DFT results

[Hartree-Fock+SOC] Ag3 Al2 Ga1 Li3 Sc3 (No. 44): energy relative to the composition-weighted average of LiScAgAl and LiScAgGa in their F-43m forms = 0.492 meV/atom
[r²SCAN] lutetium nickel borocarbide (No. 139), +0.5% [001] uniaxial strain: unit-cell edge length a = 3.432 Å, c = 10.62 Å, density ρ = 8.652 g/cm^3, mean distance to the closest neighbouring atom = 1.841 Å, shortest Lu–neighbor distance in the first coordination shell = 2.427 Å, longest Lu bond length in the first coordination shell = 2.427 Å; vs measured: unstrained LuNi2B2C (I4/mmm): a = 3.462 Å (298 K)
[optB88-vdW] Ag1 Cl5 F1 Sn1 Tl1 (No. 1) (remark: doubtful): harmonic average of the effective mass of holes over crystal directions = 5.443 m_e
[HSE06+D3(BJ)] sulphur dioxide (No. 135): frequency of the lowest Γ-point optical mode (negative values denote imaginary frequencies) = -28.51 cm⁻¹
[GGA-PBEsol] calcium titanium oxide (No. 148): formation enthalpy = -3.21 eV atom⁻¹; vs measured: CaTiO3 (Pnma): formation enthalpy -1660.6 kJ/mol, or -3.4422 eV/atom (298 K)
[GGA-PBEsol] SrAg2Au (R3m): Debye temperature (elastic) = 181.4 K
[SevenNet-0 (machine-learned potential)] CsCu2BiCl6 (R-3): c44 = 3.29 GPa, Poisson's ratio (Voigt–Reuss–Hill average) = 0.391, longitudinal wave velocity of the polycrystalline aggregate = 2.283 km s⁻¹, transverse acoustic velocity vT in polycrystalline form = 0.965 km s⁻¹, Debye temperature (elastic) = 100.2 K
[r²SCAN] Ca1 La2 N1 Pt1 (No. 123): frequency of the lowest Γ-point optical mode (negative values denote imaginary frequencies) = -27.68 cm⁻¹
[HSE] C3 Cr2 Ti2 (No. 12): formation enthalpy = -0.31 eV atom⁻¹
[SevenNet-0 (machine-learned potential)] Mg2 Pd3 Zn1 (No. 123) (remark: doubtful: it relaxed to a cell whose proportions differ from the given one's by over 8%): G_VRH = 21.79 GPa, polycrystalline Young's modulus (Hill) = 61.30 GPa, c11 = 119.5 GPa, c12 = 100.8 GPa, c13 = 106.7 GPa, c33 = 123.0 GPa
[GGA-PBEsol] Co1 Ga1 Ge1 (No. 216): c44 = 49.26 GPa, unscreened plasma energy averaged over polarisation directions = 6.645 eV, orientation-averaged ρλ product = 7.145 10⁻¹⁶ Ω m², Poisson's ratio (Voigt–Reuss–Hill average) = 0.357, longitudinal wave velocity of the polycrystalline aggregate = 5.071 km s⁻¹, transverse acoustic velocity vT in polycrystalline form = 2.393 km s⁻¹
[GGA-PBEsol] Ba2 H3 I1 (No. 164): frequency of the lowest Γ-point optical mode (negative values denote imaginary frequencies) = 68.40 cm⁻¹, relative permittivity εr (electronic contribution, averaged over directions) = 4.868, orientationally averaged refractive index in the long-wavelength limit = 2.206, optical birefringence (extraordinary minus ordinary) = -0.072
[GGA-PBEsol] Cd1 N2 Si1 (No. 122), at p = 10 GPa: mean atomic volume = 11.2 Å^3/atom
[r²SCAN+D3(BJ)-ATM] Be4 K1 Li2 Na1 P4 (No. 12): relative permittivity εr (electronic contribution, averaged over directions) = 7.000, orientationally averaged refractive index in the long-wavelength limit = 2.646
[r²SCAN] Ca4SSe3 (P4/mmm): formation enthalpy = -2.35 eV atom⁻¹
[AK13] I4 Rb2 Se1 (No. 139), with the lattice vectors of K2SeI4: relative permittivity εr (electronic contribution, averaged over directions) = 3.692, orientationally averaged refractive index in the long-wavelength limit = 1.921
[LDA] Mo1 Ta2 (No. 164) (remark: doubtful: it includes the strain energy of another functional's geometry): formation enthalpy = -0.11 eV atom⁻¹
[r²SCAN+rVV10] InGeCrF6 (P3), -1.5% uniaxial strain along [11-20] (remark: doubtful): largest atomic spin magnetic moment = 2.511 Bohr magnetons, energy difference ΔE with respect to the unstrained lattice = 0.617 meV/atom, uniaxial stress (tension positive) = -0.833 GPa
[r²SCAN+D3(BJ)] Br2 Cl2 In3 O4 Sc1 (No. 42): me* = 0.37 m_e
[r²SCAN] Li2InBS4 (I-4) (remark: without LO-TO splitting): maximum zone-center phonon frequency (no LO-TO splitting) = 614 cm⁻¹
[HSE] Ga3 Si1 Y4 (No. 8): formation enthalpy = -0.82 eV atom⁻¹
[MACE-MPA-0 (machine-learned potential)] Ag2 Ca1 Cl6 Ge1 (No. 146): bulk modulus K = 35 GPa
[GGA-PBEsol] lithium selenide (No. 43): frequency of the lowest Γ-point optical mode (negative values denote imaginary frequencies) = 46.96 cm⁻¹, relative permittivity εr (electronic contribution, averaged over directions) = 4.938, orientationally averaged refractive index in the long-wavelength limit = 2.222
[GGA-PBEsol] Cd1 Hg2 S1 Te3 Zn1 (No. 38), biaxial ε∥ = -2.4%, (001) plane (remark: without LO-TO splitting): maximum zone-center phonon frequency (no LO-TO splitting) = 238 cm⁻¹
[HSE] Mg1 O8 S2 Sr1 (No. 148): unit-cell edge length a = 4.808 Å, c = 21.57 Å, density ρ = 3.507 g/cm^3, mean distance to the closest neighbouring atom = 1.634 Å, shortest O–neighbor distance in the first coordination shell = 1.470 Å, longest O bond length in the first coordination shell = 1.480 Å
[HSE] Na2PtSe2 (Cmc21), -1.2% uniaxial strain along [010]: longest Pt bond length in the first coordination shell = 2.474 Å, average strain perpendicular to the loading direction = 0.382 %
[r²SCAN] Ga4AlN5 (I-4): me* = 0.21 m_e
[LDA] F3 O3 Rb3 W1 (No. 146): formation enthalpy = -2.78 eV atom⁻¹
[vdW-DF-cx] Au1 Y1 (No. 63): near-Fermi-level density of states (DOS, window half-width ≈ 0.2 eV) = 0.678 states/eV per atom, average band velocity magnitude at EF = 3.860 10⁵ m/s
[r²SCAN+SOC] Co1 Pt1 Si4 (No. 166): near-Fermi-level density of states (DOS, window half-width ≈ 0.2 eV) = 0.182 states/eV per atom
[rVV10] CuCl3 (C2/m), -3.6% uniaxial strain along [001], other dimensions held: frequency of the highest optical mode at Γ in the computed cell = 278.0 cm⁻¹, largest atomic spin magnetic moment = 0.669 Bohr magnetons, energy difference ΔE with respect to the unstrained lattice = 3.155 meV/atom, uniaxial stress (tension positive) = -1.383 GPa
[HSE] BaIr2Ni (R3m): formation enthalpy = -0.09 eV atom⁻¹